Simulation summary

hydroxylated (101) face of α-cristobalite SiO2 with 4.9 OH nm⁻² present as single silanols, band of the Si-O stretch of O bonded to Hf and Si (one mode per cell) at the reacting site after the step Hf-O-H* + GaMe3 → Hf-O-GaMe2* + CH4 (earlier: HfCl4 binds at O-H and loses Cl as HCl, then H2O replaces the grafted group's Cl with OH, releasing HCl (three times)), slab model with a cell area of 1.6 nm² by r2SCAN+rVV10 (remark: the product may have lower forms) => mean length of the stretching bonds 1.611 Å, Cartesian force constant between the bond's two atoms (along the bond) 26.1 eV/Å², share of the named motion in the band 47 %